Computed values

Within r2SCAN+rVV10, Tl6SeI5 (space group Cm) (close pair) is found to have a minimum Se–Se separation of 2.421 Å.